Compound, Space group, Case, Theory, Remark, Result
"surface-bound PH₃ on PtSi (011) in the b < a < c axis setting, Si-terminated", -, -, RPBE//rev-vdW-DF2, the same calculation in rev-vdW-DF2 missed its lab check on binding energies, free energy of adsorption with harmonic vibrational contributions at 200 °C and 10 Pa 0.84 eV; free energy of adsorption with harmonic vibrational contributions at 300 °C and 10 Pa 1.06 eV; free energy of adsorption with harmonic vibrational contributions at 400 °C and 10 Pa 1.28 eV
adsorbed palladium cluster of 5 atoms on the clean Ta-terminated θ-TaN(0001) surface, -, most stable isomer not lying flat on the surface, DFT (PBEsol), -, "minimum Pd-Pd interatomic distance in the cluster 2.57 Å; min. distance to a surface tantalum atom 2.58 Å; net atomic charge summed over the cluster, Bader method -2.58 e; ms of the cluster (Hirshfeld, net) 0.0 μB; E_adh, frozen free-cluster reference (positive = bound) 15.98 eV"
single Fe atom on freestanding GaS monolayer with one S vacancy in the top S layer, -, -, rev-vdW-DF2 on r2SCAN+rVV10 geometries, the same calculation in r2SCAN+rVV10 missed its lab check, "depth of the deepest binding site below the free-atom energy (positive if bound) 4.45 eV; transition-state energy relative to the isolated atom, for passage through the sheet -1.64 eV; ΔE at the most stable site, relative to an adatom on the defect-free sheet -3.66 eV; energy at the top of the pass-through path measured from the adatom state on the pristine monolayer -0.85 eV"
one Ag atom adsorbed on the bare (0001) surface of α-Al₂O₃, -, -, r2SCAN+rVV10, this method missed its lab check on barriers, adatom migration barrier for hopping in the most favourable direction 0.134 eV
Si-Si bond cleavage in Si(OH)₃-SiH₃ (a cluster model of silicon) by OH⁻ in aqueous solution, -, "with 4 extra explicit water molecules and 1 M etchant, via an associative route", LC-ωPBE-D3(BJ)/SMD//B3LYP-D4, this method missed its lab check, "largest free energy barrier at 25 °C measured from the reactants or any preceding minimum 57.2 kJ mol⁻¹; log₁₀(k_TST/s⁻¹) per bond (25 °C, [etchant] = 1 M) 2.8"
TiSi₂, Fddd, "random substitution of silicon by boron, Si-site fraction 9%, overall site fraction 6.2/100", r2SCAN on PBEsol geometries, -, density of states at the Fermi level 0.39 states/(eV atom)
bare Ru(0001), -, "Hf atom (bonded to 4 N, and to Ru of the surface) of intact adsorbed Hf(NMe2)4, coverage 0.99 per nm²", RPBE ΔSCF on r2SCAN+rVV10 geometries, "its lab check passed, but had no case like this; its calibration, in a metal, may not carry over; less sure for a transition metal in a compound", "Hf 4f7/2 BE (vs. EF, one-point calibration to experiment) 14.98 eV"
Pt2Al3, P-3m1, "Al vacancy, the 2d Al site", RPBE + dilute-defect thermodynamics, not checked against measurements, "low-T effective defect formation energy, E_f^eff, for the on-stoichiometry crystal 1.84 eV"
gas-phase DEA reaction IrI₄ + e⁻ → IrI₃ + I⁻, -, -, CCSD(T)//ωB97X-D3(BJ), not checked against measurements; a ground state's spin is unsure, 0 K thermochemical threshold energy -1.14 eV
isolated neutral Cl–W diatomic system, -, "lowest potential curve found, separated-atom asymptote set to zero", scalar-relativistic LDA, not checked against measurements, interaction energy at a separation of 0.3 Å 7321.9 eV; interaction energy at a separation of 0.35 Å 4890.5 eV; interaction energy at a separation of 0.4 Å 3380.4 eV; interaction energy at a separation of 0.45 Å 2378.1 eV; interaction energy at a separation of 0.5 Å 1702.8 eV; interaction energy at a separation of 0.6 Å 932.7 eV
metathesis reaction IrF₆ + Zn(C₂H₅)₂ → Ir(C₂H₅)F₅ + Zn(C₂H₅)F in the gas phase, -, -, transition-state theory with Eckart tunneling on PBE0-D3(BJ)//ωB97X-D3(BJ), "not checked against measurements; in ωB97M-V at 300 °C it's limited by collisions, so only an upper bound; one step's saddle wasn't found in DFT; overstated, as the saddle lies below the reactants; the pair may be trapped as a complex; strong spin-orbit coupling is left out", log₁₀ of the rate coefficient in cm³ molecule⁻¹ s⁻¹ at 100 °C in the high-pressure limit -9.6; log₁₀ of the rate coefficient in cm³ molecule⁻¹ s⁻¹ at 200 °C in the high-pressure limit -9.6; log₁₀ of the rate coefficient in cm³ molecule⁻¹ s⁻¹ at 300 °C in the high-pressure limit -9.5; log₁₀ of the rate coefficient in cm³ molecule⁻¹ s⁻¹ at 400 °C in the high-pressure limit -9.5
HfCl₄ adsorbed on the hydroxylated (110) surface of rutile SnO₂ carrying 4.7 terminal and 4.7 bridging OH per nm², -, "undissociated, 0.78 molecules/nm²", ωB97M-V//r2SCAN+rVV10, not checked against measurements; depends on the slab's thickness, adsorption energy (negative if bound) -2.15 eV
"methylated amorphous SiO2 (a model of SiOCH), with 2.8 Si-CH3 and 1.4 OH per nm²", -, "inhibitor layer of pivalic acid (bound by tBuCOOH + OH* → C5H9O2* + H2O), 1.45 nm² cell", HSE06-D3(BJ)//r2SCAN+rVV10, r2SCAN+rVV10 missed its lab check on layers' densities and losses; another form might fill its gaps; one patch of a glass that a learned potential made; the slab may have a lower form; this layer may not form, coverage-dependent reaction energy per added molecule (0 to 0.7 molecules per nm²) -0.17 eV; coverage-dependent reaction energy per added molecule (0.7 to 1.4 molecules per nm²) 0.50 eV
(-111) face of monoclinic-phase HfO₂ hydroxylated to 2.3 terminal and 2.3 bridging OH nm⁻² with 2.3 coadsorbed H₂O nm⁻², -, "C atom (in C2H3O2; bonded to 3 H and C) of reacted acetic acid (split into C2H3O2 (on Hf) and H (on O)), coverage 0.76 × 10¹⁴ cm⁻²", r2SCAN ΔSCF on r2SCAN+rVV10 geometries, not checked against measurements; other products may be lower, C 1s binding energy shift relative to C bonded to 3 H and C in gas-phase AcOH -1.32 eV; ΔBE_initial-state(C 1s) vs. C bonded to 3 H and C in AcOH(g) -0.17 eV; core-hole screening contribution to the C 1s binding energy shift with respect to C bound to 3 H and another C in gaseous AcOH -1.15 eV
Si-I, -, "Nᵢ–Cᵢ complex, charge 0, spin 1/2, about Cs symmetry, nucleus: Si with 4 Si at 2.32 to 2.36 Å, 3.42 Å from the atom with the most spin, mean of 2 alike", DD-PBE0 on HSE06 geometries, the isotropic part lacks core polarization, ²⁹Si isotropic hyperfine coupling constant -31.0 MHz; anisotropic HF interaction constant b for ²⁹Si (defined by A∥ = a + 2b) -5.10 MHz
CuAl2, I4/mcm, "Ti-F pair (Ti on Al's site and interstitial F), θ phase structure, 96-site supercell, 1.90 Å apart, sharing no host neighbours, F beside 1 Al", r2SCAN meta-GGA, -, change in relaxation volume upon pair formation 3.0 Å^3; largest shift in position of any host atom 0.62 Å; closest Ti-Cu contact 2.55 Å; offset Δr(Ti) from the lattice site 0.33 Å; closest F-Al contact 1.75 Å
the reaction CuF* → Cu* + F* on Cu(111), -, -, optB88-vdW//rev-vdW-DF2, this method puts whole depositions too far uphill, reaction energy at infinite separation of the adsorbed species 0.03 eV
amorphous Ga2O3, -, "Ga atom (neighbours O at 1.90, 2.01, 2.01, 2.05 and 2.18 Å; H at 1.73 Å; nearest metal Ga at 2.96 Å; 1.73 Å from the defect) at an O vacancy holding one H (charge 0; as H on metal; the missing O was bonded to 3 Ga; nearest metals Ga at 2.2 Å, Ga at 2.4 Å, Ga at 2.6 Å, Ga at 3.1 Å and Ga at 3.3 Å)", HSE06 on r2SCAN geometries, a learned potential made the glass; this form is never the stable one in HSE06, s-orbital spin population in the atom's PAW sphere 0.002 electrons; atomic p spin population (PAW sphere) 0.002 electrons; d spin density integrated over the atom's PAW sphere 0.002 electrons
amorphous In-Ga-Zn oxide (In:Ga:Zn = 2:3:1), -, "O atom (of a hydroxyl; neighbours Ga at 1.93 Å (which has 4 O), In at 2.17 Å (6 O); H at 0.986 Å; 0.99 Å from the defect) at interstitial H (charge -1; as a hydroxyl; nearest metals Ga at 2.4 Å, In at 2.6 Å, Ga at 2.6 Å, In at 3.0 Å and Zn at 3.1 Å)", LAK on r2SCAN geometries, "such values missed their lab check; a learned potential made the glass; metals trap two of the electrons, and in HSE06 such forms are almost never as stable as charge +1", oxygen-17 quadrupolar coupling C_Q 6.69 MHz; quadrupolar asymmetry 0.50
amorphous In-Ga-Zn-O (In:Ga:Zn = 2:1:1), -, "Zn atom (bonded to 3 O and 1 H; to 5 O without the defect; 1.88 Å from the defect) at an O vacancy holding two H (charge 0; as two H on metals; the missing O was bonded to 2 Ga and 1 Zn; nearest metals Ga at 1.9 Å, Zn at 1.9 Å, Ga at 2.2 Å, Ga at 2.8 Å and In at 3.6 Å)", r2SCAN meta-GGA, not checked against measurements; a learned potential made the glass; includes a lasting rearrangement of the glass; with the core hole its sign may differ, initial-state Zn 1s core-level binding energy shift relative to the Zn average in the defect-free film 0.53 eV; change in the atom's initial-state Zn 1s binding energy on introducing the defect 0.25 eV
amorphous Si₃N₄ with NH₂ and NH surface densities of 4.3 and 4.3 nm⁻², -, "etch step (*N)2(*NH)Si(NH2) + HF(g) + HF(g) → (*N)2SiF(NH2)···*NH2 + HF(g) (HF adding across the Si-N back bond (to *NH), with a second HF as the proton's relay), at the Si that starts bonded to N at 1.71, N at 1.71, N at 1.81 and N at 1.85 Å, 1.16 nm² cell", r2SCAN+rVV10, "one patch of a glass that a learned potential made; one site of one small amorphous model; the saddle covers only a later part of the step; the surface is metastable, as it has a lower form", dipole change Δμ per cell along the outward surface normal (TS minus starting surface) -0.48 e Å; transition-state Hirshfeld charge of the reacting silicon atom 0.53 e; transition-state Hirshfeld charge of the reacting nitrogen atom -0.18 e
amorphous In-Zn mixed oxide with a molar In-to-Zn ratio of 5:1, -, "In atom (neighbours O at 2.10, 2.16, 2.18, 2.25 and 2.61 Å; H at 1.91 Å; nearest metal In at 3.11 Å; 1.91 Å from the defect) at an O vacancy holding one H (charge +1; as H on metal; the missing O was bonded to 3 In; nearest metals In at 2.1 Å, In at 2.3 Å, In at 2.5 Å, In at 3.1 Å and In at 3.2 Å)", r2SCAN meta-GGA, "not checked against measurements; a learned potential made the glass; without the cell's charged background, about 0.2 eV higher per unit of positive charge; with the core hole its sign may differ", initial-state In 1s core-level binding energy shift relative to the In average in the defect-free film 0.56 eV; change in the atom's initial-state In 1s binding energy on introducing the defect 0.51 eV
"Hf₀.₅Zr₀.₅O₂ in the polar orthorhombic Pca2_1 structure with La replacing 12.5% and Ti replacing 6.25% of the cations, charge-balanced by vacancies on 3.12% of the O sites", -, "zero stress, one Hf₁₃Zr₁₃La₄Ti₂O₆₂ SQS supercell, coherent switching, oxygen moving across the cation planes, Pbcm pathway", r2SCAN meta-GGA, the same calculation in r2SCAN+rVV10 missed its lab check; includes an atom's hop to another site; real films switch at far lower fields, "intrinsic Ec from the steepest slope of the path (forward) 21.7 MV/cm; intrinsic switching field from the maximum slope of the energy path, backward 37.0 MV/cm"
surface reaction CH₃C_ads → CH₂C_ads + H_ads on tetragonal MoSi₂(110) terminated by both Mo and Si atoms, -, -, harmonic transition-state theory on RPBE//rev-vdW-DF2, -, base-10 logarithm of the forward reaction rate constant in s⁻¹ at 200 °C 4.5; base-10 logarithm of the forward reaction rate constant in s⁻¹ at 300 °C 5.8; base-10 logarithm of the forward reaction rate constant in s⁻¹ at 400 °C 6.7; log10 of the reverse reaction rate per site in s⁻¹ at unit coverages and 300 °C 9.9